First-principles data

At the transition-state theory with Eckart tunneling on PBE0-D3(BJ)//ωB97X-D3(BJ) level, the gas-phase reaction MoO2Br2 + HI → MoO2BrI + HBr (remark: the same calculation in ωB97M-V missed its lab check on rates) shows a log10 of the high-pressure-limit rate constant (cm³ molecule⁻¹ s⁻¹) at 100 °C of -19.8, a log10 of the high-pressure-limit rate constant (cm³ molecule⁻¹ s⁻¹) at 200 °C of -18.4, a log10 of the high-pressure-limit rate constant (cm³ molecule⁻¹ s⁻¹) at 300 °C of -17.5 and a log10 of the high-pressure-limit rate constant (cm³ molecule⁻¹ s⁻¹) at 400 °C of -16.8. At the transition-state theory with Eckart tunneling on ωB97M-V//ωB97X-D3(BJ) level, the gas-phase reaction HN(CH3)2 + SiCl(OSiH3)3 → HCl + Si(OSiH3)3(N(CH3)2) (second reactant: a molecular model of a chloride; surface modeled: silica) (remark: not checked against measurements; overstated, as the saddle lies below the reactants) shows a log10 of the high-pressure-limit rate constant (cm³ molecule⁻¹ s⁻¹) at 100 °C of -18.3, a log10 of the high-pressure-limit rate constant (cm³ molecule⁻¹ s⁻¹) at 200 °C of -18.0, a log10 of the high-pressure-limit rate constant (cm³ molecule⁻¹ s⁻¹) at 300 °C of -17.7 and a log10 of the high-pressure-limit rate constant (cm³ molecule⁻¹ s⁻¹) at 400 °C of -17.5. At the transition-state theory with Eckart tunneling on ωB97M-V//ωB97X-D3(BJ) level, the gas-phase reaction MoOF4 + Si(NH2)4 → MoO(NHSi(NH2)3)F3 + HF (second reactant: a molecular model of an amino group; surface modeled: silicon nitride) (remark: not checked against measurements; part of the path wasn't followed, so the barrier may be higher) shows a log10 of the high-pressure-limit rate constant (cm³ molecule⁻¹ s⁻¹) at 100 °C of -16.9, a log10 of the high-pressure-limit rate constant (cm³ molecule⁻¹ s⁻¹) at 200 °C of -16.3, a log10 of the high-pressure-limit rate constant (cm³ molecule⁻¹ s⁻¹) at 300 °C of -15.9 and a log10 of the high-pressure-limit rate constant (cm³ molecule⁻¹ s⁻¹) at 400 °C of -15.6. At the transition-state theory with Eckart tunneling on ωB97M-V//ωB97X-D3(BJ) level, the gas-phase silylation Cu(dmap)2 + SiH4 → Cu(SiH3)(dmap) + Hdmap (Hdmap: 1-dimethylamino-2-propanol, dmap: 1-dimethylamino-2-propoxide) (remark: not checked against measurements) shows a log10 of the high-pressure-limit rate constant (cm³ molecule⁻¹ s⁻¹) at 100 °C of -26.7, a log10 of the high-pressure-limit rate constant (cm³ molecule⁻¹ s⁻¹) at 200 °C of -23.8, a log10 of the high-pressure-limit rate constant (cm³ molecule⁻¹ s⁻¹) at 300 °C of -21.9 and a log10 of the high-pressure-limit rate constant (cm³ molecule⁻¹ s⁻¹) at 400 °C of -20.5. According to transition-state theory with Eckart tunneling on PBE0-D3(BJ)//ωB97X-D3(BJ), the gas-phase reaction MoO2Br2 + H2O2 → MoO2(OOH)Br + HBr (remark: the same calculation in ωB97M-V missed its lab check on rates) has a log10 of the high-pressure-limit rate constant (cm³ molecule⁻¹ s⁻¹) at 100 °C of -20.8, a log10 of the high-pressure-limit rate constant (cm³ molecule⁻¹ s⁻¹) at 200 °C of -19.5, a log10 of the high-pressure-limit rate constant (cm³ molecule⁻¹ s⁻¹) at 300 °C of -18.7 and a log10 of the high-pressure-limit rate constant (cm³ molecule⁻¹ s⁻¹) at 400 °C of -18.0. At the transition-state theory with Eckart tunneling on r2SCAN-D4//ωB97X-D3(BJ) level, the insertion reaction WF6 + SiCl2 → W(SiCl2F)F5 in the gas phase (remark: the same calculation in ωB97M-V missed its lab check on rates; may be far slower at low pressure) shows a log10 of the high-pressure-limit rate constant (cm³ molecule⁻¹ s⁻¹) at 100 °C of -19.3, a log10 of the high-pressure-limit rate constant (cm³ molecule⁻¹ s⁻¹) at 200 °C of -18.3, a log10 of the high-pressure-limit rate constant (cm³ molecule⁻¹ s⁻¹) at 300 °C of -17.5 and a log10 of the high-pressure-limit rate constant (cm³ molecule⁻¹ s⁻¹) at 400 °C of -17.0. At the transition-state theory with Eckart tunneling on ωB97M-V//ωB97X-D3(BJ) level, the gas-phase abstraction Ir(EtCp)(chd) + H → Ir(cyclo[CH2CHCHCHCHCH])(EtCp) + H2 (chd: 1,3-cyclohexadiene) (remark: not checked against measurements) shows a log10 of the high-pressure-limit rate constant (cm³ molecule⁻¹ s⁻¹) at 100 °C of -13.4, a log10 of the high-pressure-limit rate constant (cm³ molecule⁻¹ s⁻¹) at 200 °C of -12.9, a log10 of the high-pressure-limit rate constant (cm³ molecule⁻¹ s⁻¹) at 300 °C of -12.5 and a log10 of the high-pressure-limit rate constant (cm³ molecule⁻¹ s⁻¹) at 400 °C of -12.2. According to transition-state theory with Eckart tunneling on ωB97M-V//ωB97X-D3(BJ), the insertion reaction Ta(CH3)3Cl2 + SiH2 → Ta(SiH2CH3)(CH3)2Cl2 in the gas phase (remark: this method missed its lab check on rates; a lower saddle may exist; may be far slower at low pressure) has a log10 of the high-pressure-limit rate constant (cm³ molecule⁻¹ s⁻¹) at 100 °C of -15.8, a log10 of the high-pressure-limit rate constant (cm³ molecule⁻¹ s⁻¹) at 200 °C of -15.2, a log10 of the high-pressure-limit rate constant (cm³ molecule⁻¹ s⁻¹) at 300 °C of -14.8 and a log10 of the high-pressure-limit rate constant (cm³ molecule⁻¹ s⁻¹) at 400 °C of -14.5. According to transition-state theory with Eckart tunneling on PW6B95-D3(BJ)//ωB97X-D3(BJ), the gas-phase reaction Ru(tmm)(CO)2 + Si(OH)(NH2)3 → RuH(OSi(NH2)3)(tmm)(CO)2 (second reactant: a molecular model of a silanol on nitride; surface modeled: silicon nitride; tmm: trimethylenemethane) (remark: not checked against measurements; in ωB97M-V at 300 °C it's limited by the product's own Gibbs energy, so only an upper bound; the pair has a much lower bound form, so the molecule may stay on the site instead; the new group bends back onto the metal, which a surface may not allow; a species has a lower, rearranged form; needs a change of spin, so may be far slower; a species is a high-lying triplet, not what would really form) has a singlet-channel log₁₀[k∞(100 °C)/(cm³ molecule⁻¹ s⁻¹)] of -29.8, a singlet-channel log₁₀[k∞(200 °C)/(cm³ molecule⁻¹ s⁻¹)] of -26.8, a singlet-channel log₁₀[k∞(300 °C)/(cm³ molecule⁻¹ s⁻¹)] of -24.8 and a singlet-channel log₁₀[k∞(400 °C)/(cm³ molecule⁻¹ s⁻¹)] of -23.4. At the transition-state theory with Eckart tunneling on CCSD(T)//ωB97X-D3(BJ) level, the reaction SiH2I2(g) + SiH4(g) → SiH3SiH2I(g) + HI(g) (remark: not checked against measurements; its basis overbinds saddles with such heavy atoms, so the barrier is probably too low) shows a log10 of the high-pressure-limit rate constant (cm³ molecule⁻¹ s⁻¹) at 100 °C of -42.1, a log10 of the high-pressure-limit rate constant (cm³ molecule⁻¹ s⁻¹) at 200 °C of -35.8, a log10 of the high-pressure-limit rate constant (cm³ molecule⁻¹ s⁻¹) at 300 °C of -31.7 and a log10 of the high-pressure-limit rate constant (cm³ molecule⁻¹ s⁻¹) at 400 °C of -28.8. According to transition-state theory with Eckart tunneling on CCSD(T)//ωB97X-D3(BJ), the gas-phase reaction SiH(CH3)3 + HI → SiI(CH3)3 + H2 (remark: the same calculation in ωB97M-V missed its lab check on rates; its basis overbinds saddles with such heavy atoms, so the barrier is probably too low) has a log10 of the high-pressure-limit rate constant (cm³ molecule⁻¹ s⁻¹) at 100 °C of -31.4, a log10 of the high-pressure-limit rate constant (cm³ molecule⁻¹ s⁻¹) at 200 °C of -27.4, a log10 of the high-pressure-limit rate constant (cm³ molecule⁻¹ s⁻¹) at 300 °C of -24.9 and a log10 of the high-pressure-limit rate constant (cm³ molecule⁻¹ s⁻¹) at 400 °C of -23.0. At the transition-state theory with Eckart tunneling on r2SCAN-D4//ωB97X-D3(BJ) level, the gas-phase reaction MoH2Cp2 + SiF(OSiH3)3 → MoHCp2F + SiH(OSiH3)3 (second reactant: a molecular model of a fluoride; surface modeled: silica) (remark: not checked against measurements) shows a log10 of the high-pressure-limit rate constant (cm³ molecule⁻¹ s⁻¹) at 100 °C of -41.1, a log10 of the high-pressure-limit rate constant (cm³ molecule⁻¹ s⁻¹) at 200 °C of -35.9, a log10 of the high-pressure-limit rate constant (cm³ molecule⁻¹ s⁻¹) at 300 °C of -32.5 and a log10 of the high-pressure-limit rate constant (cm³ molecule⁻¹ s⁻¹) at 400 °C of -30.1. At the transition-state theory with Eckart tunneling on PW6B95-D3(BJ)//ωB97X-D3(BJ) level, the reaction MoCl4(g) + SiH4(g) → Mo(SiH3)Cl3(g) + HCl(g) (remark: not checked against measurements) shows a log10 of the high-pressure-limit rate constant (cm³ molecule⁻¹ s⁻¹) at 100 °C of -30.8, a log10 of the high-pressure-limit rate constant (cm³ molecule⁻¹ s⁻¹) at 200 °C of -26.9, a log10 of the high-pressure-limit rate constant (cm³ molecule⁻¹ s⁻¹) at 300 °C of -24.3 and a log10 of the high-pressure-limit rate constant (cm³ molecule⁻¹ s⁻¹) at 400 °C of -22.4. According to transition-state theory with Eckart tunneling on PBE0-D3(BJ)//ωB97X-D3(BJ), the gas-phase protolysis Al(CH3CH(CH3)O)(CH3)2 + HCl → Al(CH3CH(CH3)O)(CH3)Cl + CH4 (remark: the same calculation in ωB97M-V missed its lab check on rates) has a log10 of the high-pressure-limit rate constant (cm³ molecule⁻¹ s⁻¹) at 100 °C of -13.7, a log10 of the high-pressure-limit rate constant (cm³ molecule⁻¹ s⁻¹) at 200 °C of -13.8, a log10 of the high-pressure-limit rate constant (cm³ molecule⁻¹ s⁻¹) at 300 °C of -13.8 and a log10 of the high-pressure-limit rate constant (cm³ molecule⁻¹ s⁻¹) at 400 °C of -13.7. At the transition-state theory with Eckart tunneling on ωB97M-V//ωB97X-D3(BJ) (ωB97X-V for some structures) level, the gas-phase reaction MoOCl4 + SiH(OSiH3)3 → MoO(Si(OSiH3)3)Cl3 + HCl (second reactant: a molecular model of a hydride; surface modeled: silica) (remark: not checked against measurements) shows a log10 of the high-pressure-limit rate constant (cm³ molecule⁻¹ s⁻¹) at 100 °C of -30.0, a log10 of the high-pressure-limit rate constant (cm³ molecule⁻¹ s⁻¹) at 200 °C of -26.8, a log10 of the high-pressure-limit rate constant (cm³ molecule⁻¹ s⁻¹) at 300 °C of -24.7 and a log10 of the high-pressure-limit rate constant (cm³ molecule⁻¹ s⁻¹) at 400 °C of -23.2. According to transition-state theory with Eckart tunneling on ωB97M-V//ωB97X-D3(BJ), the gas-phase reaction Ru(cyclo[CHCHCHCHN])(EtCp) + Si(OH)4 → Ru(cyclo[CHCHCHCHN])(OSi(OH)3) + EtCpH (second reactant: a molecular model of a silanol, in a model with no Si-H; surface modeled: silica; EtCpH: 1-ethylcyclopentadiene) (remark: not checked against measurements) has a log10 of the high-pressure-limit rate constant (cm³ molecule⁻¹ s⁻¹) at 100 °C of -41.4, a log10 of the high-pressure-limit rate constant (cm³ molecule⁻¹ s⁻¹) at 200 °C of -35.8, a log10 of the high-pressure-limit rate constant (cm³ molecule⁻¹ s⁻¹) at 300 °C of -32.3 and a log10 of the high-pressure-limit rate constant (cm³ molecule⁻¹ s⁻¹) at 400 °C of -29.9. At the transition-state theory with Eckart tunneling on r2SCAN-D4//ωB97X-D3(BJ) level, the vapor-phase ligand metathesis of Si(OCH3)4 with SiH2Cl2 giving SiCl(OCH3)3 and SiH2ClOCH3 (remark: not checked against measurements; part of the path wasn't followed, so the barrier may be higher) shows a log10 of the high-pressure-limit rate constant (cm³ molecule⁻¹ s⁻¹) at 100 °C of -28.9, a log10 of the high-pressure-limit rate constant (cm³ molecule⁻¹ s⁻¹) at 200 °C of -26.1, a log10 of the high-pressure-limit rate constant (cm³ molecule⁻¹ s⁻¹) at 300 °C of -24.2 and a log10 of the high-pressure-limit rate constant (cm³ molecule⁻¹ s⁻¹) at 400 °C of -22.9. According to transition-state theory with Eckart tunneling on PBE0-D3(BJ)//ωB97X-D3(BJ), the gas-phase reaction HfCpCl3 + cyclo[OSiH2OSiH2OSiH2] → Hf(OSiH2OSiH2OSiH2Cl)CpCl2 (second reactant: a molecular model of a siloxane ring of three Si; surface modeled: silica) (remark: not checked against measurements) has a log10 of the high-pressure-limit rate constant (cm³ molecule⁻¹ s⁻¹) at 100 °C of -23.9, a log10 of the high-pressure-limit rate constant (cm³ molecule⁻¹ s⁻¹) at 200 °C of -22.3, a log10 of the high-pressure-limit rate constant (cm³ molecule⁻¹ s⁻¹) at 300 °C of -21.2 and a log10 of the high-pressure-limit rate constant (cm³ molecule⁻¹ s⁻¹) at 400 °C of -20.4. According to transition-state theory with Eckart tunneling on r2SCAN-D4//ωB97X-D3(BJ), the gas-phase reaction HfCl4 + Si(OH)(NH2)3 → Hf(OSi(NH2)3)Cl3 + HCl (second reactant: a molecular model of a silanol on nitride; surface modeled: silicon nitride) (remark: not checked against measurements; another of the model's groups binds in the highest saddle, which may lie too low; overstated, as the saddle lies below the reactants) has a log10 of the high-pressure-limit rate constant (cm³ molecule⁻¹ s⁻¹) at 100 °C of -9.6, a log10 of the high-pressure-limit rate constant (cm³ molecule⁻¹ s⁻¹) at 200 °C of -10.3, a log10 of the high-pressure-limit rate constant (cm³ molecule⁻¹ s⁻¹) at 300 °C of -11.2 and a log10 of the high-pressure-limit rate constant (cm³ molecule⁻¹ s⁻¹) at 400 °C of -11.8. At the transition-state theory with Eckart tunneling on PW6B95-D3(BJ)//ωB97X-D3(BJ) level, the gas-phase reaction HfF4 + HI → HfF3I + HF (remark: the same calculation in ωB97M-V missed its lab check on rates) shows a log10 of the high-pressure-limit rate constant (cm³ molecule⁻¹ s⁻¹) at 100 °C of -17.3, a log10 of the high-pressure-limit rate constant (cm³ molecule⁻¹ s⁻¹) at 200 °C of -16.3, a log10 of the high-pressure-limit rate constant (cm³ molecule⁻¹ s⁻¹) at 300 °C of -15.7 and a log10 of the high-pressure-limit rate constant (cm³ molecule⁻¹ s⁻¹) at 400 °C of -15.2. According to transition-state theory with Eckart tunneling on PBE0-D3(BJ)//ωB97X-D3(BJ), the gas-phase reaction SiH2Cl2 + CH3OH → SiH2ClOCH3 + HCl (remark: the same calculation in ωB97M-V missed its lab check on rates; part of the path wasn't followed, so the barrier may be higher) has a log10 of the high-pressure-limit rate constant (cm³ molecule⁻¹ s⁻¹) at 100 °C of -19.2, a log10 of the high-pressure-limit rate constant (cm³ molecule⁻¹ s⁻¹) at 200 °C of -18.2, a log10 of the high-pressure-limit rate constant (cm³ molecule⁻¹ s⁻¹) at 300 °C of -17.4 and a log10 of the high-pressure-limit rate constant (cm³ molecule⁻¹ s⁻¹) at 400 °C of -16.9. At the transition-state theory with Eckart tunneling on CCSD(T)//ωB97X-D3(BJ) level, the gas-phase addition MoOCl3 + CH3OH → Mo(CH3O)(OH)Cl3 (remark: not checked against measurements; may be far slower at low pressure; its basis overbinds saddles with such heavy atoms, so the barrier is probably too low) shows a log10 of the high-pressure-limit rate constant (cm³ molecule⁻¹ s⁻¹) at 100 °C of -24.7, a log10 of the high-pressure-limit rate constant (cm³ molecule⁻¹ s⁻¹) at 200 °C of -22.9, a log10 of the high-pressure-limit rate constant (cm³ molecule⁻¹ s⁻¹) at 300 °C of -21.5 and a log10 of the high-pressure-limit rate constant (cm³ molecule⁻¹ s⁻¹) at 400 °C of -20.5. At the transition-state theory with Eckart tunneling on ωB97M-V//ωB97X-D3(BJ) level, the gas-phase abstraction reaction of H atoms with WCl6 to give WCl5 and HCl (remark: not checked against measurements; a lower saddle may exist; strong spin-orbit coupling is left out) shows a log10 of the high-pressure-limit rate constant (cm³ molecule⁻¹ s⁻¹) at 100 °C of -10.9, a log10 of the high-pressure-limit rate constant (cm³ molecule⁻¹ s⁻¹) at 200 °C of -10.5, a log10 of the high-pressure-limit rate constant (cm³ molecule⁻¹ s⁻¹) at 300 °C of -10.3 and a log10 of the high-pressure-limit rate constant (cm³ molecule⁻¹ s⁻¹) at 400 °C of -10.1. At the transition-state theory with Eckart tunneling on ωB97M-V//ωB97X-D3(BJ) level, the gas-phase reaction TiI4 + N2H4 → Ti(NH2NH)I3 + HI (remark: this method missed its lab check on rates; overstated, as the saddle lies below the reactants) shows a log10 of the high-pressure-limit rate constant (cm³ molecule⁻¹ s⁻¹) at 100 °C of -11.9, a log10 of the high-pressure-limit rate constant (cm³ molecule⁻¹ s⁻¹) at 200 °C of -12.4, a log10 of the high-pressure-limit rate constant (cm³ molecule⁻¹ s⁻¹) at 300 °C of -12.7 and a log10 of the high-pressure-limit rate constant (cm³ molecule⁻¹ s⁻¹) at 400 °C of -12.9. At the transition-state theory with Eckart tunneling on PBE0-D3(BJ)//ωB97X-D3(BJ) level, the reaction RuCl2(CO)3(g) + Si2H6(g) → Ru(SiH3)Cl(CO)3(g) + SiH3Cl(g) (remark: not checked against measurements; overstated, as the saddle lies below the reactants) shows a log10 of the high-pressure-limit rate constant (cm³ molecule⁻¹ s⁻¹) at 100 °C of -13.4, a log10 of the high-pressure-limit rate constant (cm³ molecule⁻¹ s⁻¹) at 200 °C of -13.9, a log10 of the high-pressure-limit rate constant (cm³ molecule⁻¹ s⁻¹) at 300 °C of -14.1 and a log10 of the high-pressure-limit rate constant (cm³ molecule⁻¹ s⁻¹) at 400 °C of -14.3. At the transition-state theory with Eckart tunneling on PW6B95-D3(BJ)//ωB97X-D3(BJ) level, the gas-phase abstraction reaction of H atoms with In(CH3)3 to give In(CH2)(CH3)2 and H2 shows a log10 of the high-pressure-limit rate constant (cm³ molecule⁻¹ s⁻¹) at 100 °C of -13.8, a log10 of the high-pressure-limit rate constant (cm³ molecule⁻¹ s⁻¹) at 200 °C of -13.1, a log10 of the high-pressure-limit rate constant (cm³ molecule⁻¹ s⁻¹) at 300 °C of -12.6 and a log10 of the high-pressure-limit rate constant (cm³ molecule⁻¹ s⁻¹) at 400 °C of -12.3. At the transition-state theory with Eckart tunneling on PBE0-D3(BJ)//ωB97X-D3(BJ) level, the gas-phase reaction Si(CH3)2(N(CH3)2)2 + Si(OH)(OSiH3)3 → Si(OH)(CH3)2(N(CH3)2) + Si(OSiH3)3(N(CH3)2) (second reactant: a molecular model of a lone silanol; surface modeled: silica) (remark: not checked against measurements) shows a log10 of the high-pressure-limit rate constant (cm³ molecule⁻¹ s⁻¹) at 100 °C of -30.8, a log10 of the high-pressure-limit rate constant (cm³ molecule⁻¹ s⁻¹) at 200 °C of -28.4, a log10 of the high-pressure-limit rate constant (cm³ molecule⁻¹ s⁻¹) at 300 °C of -26.7 and a log10 of the high-pressure-limit rate constant (cm³ molecule⁻¹ s⁻¹) at 400 °C of -25.5. At the transition-state theory with Eckart tunneling on CCSD(T)//ωB97X-D3(BJ) level, the vapor-phase ligand metathesis of WOCl4 with Si2H6 giving WH(O)Cl3 and SiH3SiH2Cl (remark: not checked against measurements; part of the path wasn't followed, so the barrier may be higher; its basis overbinds saddles with such heavy atoms, so the barrier is probably too low) shows a log10 of the high-pressure-limit rate constant (cm³ molecule⁻¹ s⁻¹) at 100 °C of -25.3, a log10 of the high-pressure-limit rate constant (cm³ molecule⁻¹ s⁻¹) at 200 °C of -23.0, a log10 of the high-pressure-limit rate constant (cm³ molecule⁻¹ s⁻¹) at 300 °C of -21.5 and a log10 of the high-pressure-limit rate constant (cm³ molecule⁻¹ s⁻¹) at 400 °C of -20.4. At the transition-state theory with Eckart tunneling on ωB97M-V//ωB97X-D3(BJ) level, the gas-phase ligand exchange Rh(acac)(cod) + Si2H6 → RhH(cod) + CH3C(O)CHC(CH3)OSiH2SiH3 (acac: acetylacetonate, cod: 1,5-cyclooctadiene) (remark: not checked against measurements) shows a log10 of the high-pressure-limit rate constant (cm³ molecule⁻¹ s⁻¹) at 100 °C of -27.6, a log10 of the high-pressure-limit rate constant (cm³ molecule⁻¹ s⁻¹) at 200 °C of -23.8, a log10 of the high-pressure-limit rate constant (cm³ molecule⁻¹ s⁻¹) at 300 °C of -22.2 and a log10 of the high-pressure-limit rate constant (cm³ molecule⁻¹ s⁻¹) at 400 °C of -21.1. At the transition-state theory with Eckart tunneling on ωB97M-V//ωB97X-D3(BJ) level, the gas-phase reaction Si(CH3)3(NHSi(CH3)3) + Si(NH2)(OSiH3)3 → Si(CH3)3(NHSi(OSiH3)3) + Si(CH3)3(NH2) (second reactant: a molecular model of an amino group on oxide; surface modeled: silicon oxynitride) (remark: not checked against measurements) shows a log10 of the high-pressure-limit rate constant (cm³ molecule⁻¹ s⁻¹) at 100 °C of -37.3, a log10 of the high-pressure-limit rate constant (cm³ molecule⁻¹ s⁻¹) at 200 °C of -33.4, a log10 of the high-pressure-limit rate constant (cm³ molecule⁻¹ s⁻¹) at 300 °C of -30.8 and a log10 of the high-pressure-limit rate constant (cm³ molecule⁻¹ s⁻¹) at 400 °C of -29.0. According to transition-state theory with Eckart tunneling on ωB97M-V//ωB97X-D3(BJ), the gas-phase reaction HfI4 + Si(OSiH3)3 → HfI3 + SiI(OSiH3)3 (second reactant: a molecular model of an E′ centre, which is a threefold Si with an unpaired electron; surface modeled: silica) (remark: not checked against measurements; another of the model's groups binds in the highest saddle, which may lie too low; overstated, as the saddle lies below the reactants; strong spin-orbit coupling is left out) has a log10 of the high-pressure-limit rate constant (cm³ molecule⁻¹ s⁻¹) at 100 °C of -15.5, a log10 of the high-pressure-limit rate constant (cm³ molecule⁻¹ s⁻¹) at 200 °C of -15.7, a log10 of the high-pressure-limit rate constant (cm³ molecule⁻¹ s⁻¹) at 300 °C of -15.8 and a log10 of the high-pressure-limit rate constant (cm³ molecule⁻¹ s⁻¹) at 400 °C of -15.8. At the transition-state theory with Eckart tunneling on ωB97M-V//ωB97X-D3(BJ) level, the gas-phase reaction ZrF4 + HCl → ZrClF3 + HF (remark: this method missed its lab check on rates) shows a log10 of the high-pressure-limit rate constant (cm³ molecule⁻¹ s⁻¹) at 100 °C of -15.0, a log10 of the high-pressure-limit rate constant (cm³ molecule⁻¹ s⁻¹) at 200 °C of -14.5, a log10 of the high-pressure-limit rate constant (cm³ molecule⁻¹ s⁻¹) at 300 °C of -14.1 and a log10 of the high-pressure-limit rate constant (cm³ molecule⁻¹ s⁻¹) at 400 °C of -13.8.